DFT results

- amorphous In<sub>3</sub>GaZn<sub>2</sub>O<sub>8</sub> capped with amorphous Al<sub>2</sub>O<sub>3</sub>, O atom (bonded to 2 Al at 1.75 to 1.77 Å and 1 Ga at 2.17 Å; 4.9 Å from the defect's centre; 1.8 Å into the amorphous Al2O3 from the interface) at an O vacancy (charge 0; 2.8 Å into the amorphous In3GaZn2O8 from the interface) in a stack: PBEsol ΔSCF on HSE06 geometries (remark: atoms' shifts narrowly missed their lab check; one small model of the interface; includes a wider rearrangement of the stack) O 1s binding energy shift with respect to the same atom without the defect 1.03 eV, O 1s chemical shift due to initial-state effects, relative to the same atom in the defect-free system 1.25 eV, final-state (screening) contribution to the O 1s binding energy shift relative to the same atom in the defect-free structure -0.22 eV
- single N atom adsorbed on clean GaN(10-10): transition-state theory on r2SCAN+rVV10 (remark: this method missed its lab check on barriers; the adatom is metastable, as it's lower once it enters or rearranges the surface) adatom hop rate per path along the easy diffusion direction at 25 °C 5.2e-14 s⁻¹, adatom hop rate per path along the easy diffusion direction at 100 °C 1.2e-08 s⁻¹, adatom hop rate per path along the easy diffusion direction at 250 °C 0.016 s⁻¹, adatom hop rate per path along the easy diffusion direction at 400 °C 40 s⁻¹
- NiCl2 adsorbed on Ni-terminated δ-Ni2Si(100) (axes b < a < c): detailed balance with unit sticking on r2SCAN+rVV10//rev-vdW-DF2 (remark: the same calculation in rev-vdW-DF2 missed its lab check on binding energies) log10 of the rate constant for desorption in s⁻¹ at 200 °C -21.6, log10 of the rate constant for desorption in s⁻¹ at 300 °C -14.9, log10 of the rate constant for desorption in s⁻¹ at 400 °C -10.2
- [Y(NH<sub>2</sub>OH)(H<sub>2</sub>O)<sub>7</sub>]3+ in water, square antiprismatic, singlet, ligand bound by 1 O on N, protonated at amine N; ligand, in any protonation state: hydroxylamine: B3LYP-D4/C-PCM with no outer waters O–H bond length for the most positively charged H 0.970 Å, vibrational zero-point energy 558.9 kJ mol⁻¹, Y coordination number 8